Simulation summary

r2SCAN gives BeCu2SnSe2S2 (C2, no. 5) a heat of formation of -0.56 eV/atom.